diamond cubic silicon, silver on a lattice site, charge -1, spin 1, about C3v symmetry, nucleus: Si with 4 Si at 2.35 to 2.36 Å, 6.02 Å from the atom with the most spin, mean of 3 alike by HSE06 hybrid DFT (remark: the ground state is unsure; the isotropic part lacks core polarization) => isotropic ²⁹Si hyperfine coupling a -7.48 MHz, axial ²⁹Si hyperfine coupling b (A∥ = a + 2b) -1.38 MHz